First-principles data

[SevenNet-l3i5+D3(BJ) (machine-learned potential)] trigonal Cs₂LiGaF₆ in P-3m1, No. 164, neutral missing F atom (v_F), 30-atom supercell, referenced to the pure elements: energy of formation = 5.07 eV
[optB88-vdW] hexagonal YGa₂ in P6/mmm, No. 191, (11-20) surface, 6.3 Å thick: E_vac − EF = 4.10 eV
[MACE-MPA-0 (machine-learned potential)] monoclinic HfZrO₂STe in P2₁, No. 4: arithmetic mean of the Voigt and Reuss shear moduli = 28.73 GPa, modulus of elasticity (Hill average) = 79.36 GPa, Γ-point frequency of the computational cell's topmost phonon branch = 468.4 cm-1, E_mix (ref. Zr₂O₂STe and Hf₂O₂STe, both P21) = -4.246 meV per atom, Poisson's ratio (Hill) = 0.381, speed of sound (longitudinal, polycrystalline) = 4.434 km s⁻¹
[GGA-PBE] zinc blende cadmium monosulfide in F-43m, No. 216, (110) surface, 12.4 Å thick: ionization potential = 5.96 eV; vs measured: CdS (phase not stated): ionisation energy 6.7 eV (single crystal, (110) face, 1x1 surface)
[GGA-PBEsol] CsCl-type YCu, La substitutional on Y (La_Y), doped with 12.5% lanthanum: unit cell dimension a = 3.442 angstrom, avg. dopant–NN distance (8 neighbors) = 3.054 angstrom, per-atom volume change ΔV/V0 = 1.622 %
[r2SCAN meta-GGA] tetragonal HfNi₂Si₂ in I4/mmm, No. 139, (100) surface, 7.4 Å thick (remark: doubtful: it includes the strain energy of another functional's geometry): surface energy σ = 2.43 J/m^2
[revPBE] beta-GaAlO3 in C2/m, neutral Ga vacancy, 30-atom cell, from the pure elements (remark: doubtful: it includes the strain energy of another functional's geometry): energy of formation = 9.21 eV
[GGA-PBEsol] Ta3GeSi5 in C2, (001) surface, 13.2 Å film: E_vac − EF = 4.29 eV
[r2SCAN+D3(BJ)] WSSe in P-3m1: electron effective mass m* = 0.53 m_e
[r2SCAN+D3(BJ)-ATM] orthorhombic-II zirconium(IV) oxide: heat of formation = -3.70 eV/atom; vs measured: ZrO2 (monoclinic, P21/c): formation enthalpy -258.1 kcal/mol
[PET-OMat-S (machine-learned potential)] rhombohedral CdZnSSe in R3m, No. 160, (11-20) surface, 10.0 Å thick: surface energy σ = 0.19 J/m^2
[r2SCAN meta-GGA] monoclinic TaNbP₂ in Cm, No. 8, Ge substitutional on P (Ge_P) (site 1 of 6), doped with 16.7% germanium (remark: doubtful): density of states within about 0.4 eV of the Fermi energy = 0.332 states/eV per atom
[r2SCAN meta-GGA] orthorhombic titanium(II) selenide in Pnma, No. 62, (001) surface, 12.3 Å thick: density of states within about 0.2 eV of the Fermi energy = 1.056 states/eV per atom
[GGA-PBE] SnSi5Ge3C3 in Pm: density of states within about 0.4 eV of the Fermi energy = 0.097 states/eV per atom
[r2SCAN+rVV10] Fe2Co2PdPtMnNi in R3m: net spin moment = 1.87 μB per atom
[HSE06 hybrid DFT] rhombohedral yttrium monoaluminate in R-3c, No. 167, (11-20) surface, 10.5 Å thick: electron affinity χ = 1.99 eV
[GGA-PBEsol] rhombohedral Au₃SbS₃ in R3c, No. 161: cell volume per atom = 21.3 Å3/atom
[GGA-PBE] Y2ScInN4 in C2/m, (010) surface, 8.4 Å film (remark: doubtful: it includes the strain energy of another functional's geometry): surface energy σ = 2.19 J/m^2
[GGA-PBEsol] orthorhombic CoCuAl₂ in Pmn2₁, No. 31, (100) surface, 4.1 Å thick: density of states within about 0.2 eV of the Fermi energy = 0.639 states/eV per atom
[PET-MAD-S 1.6+D3(BJ) (machine-learned potential)] monoclinic Cd₃HgSe₃S in Pm, No. 6: cell volume per atom = 27.7 Å3/atom
[GGA-PBEsol] α-quartz SiO2 in P3221, (0001) surface, 9.1 Å film: slab thickness d between the centres of the outermost atoms = 8.180 angstrom
[DFT-LDA] monoclinic Mo₂S₂SeTe in Cm, No. 8, isolated sheet, 2L (remark: doubtful): ionization potential = 4.14 eV
[DFT-LDA] MoSeTe in Cm, neutral Mo vacancy (next to 1 Se and 5 Te), 24-atom cell, from the pure elements (remark: doubtful: it includes the strain energy of another functional's geometry): energy of formation = 3.43 eV
[PBE+D3(BJ)] monoclinic HfPt₂Se₆ in C2/m, No. 12: heat of formation = -0.64 eV/atom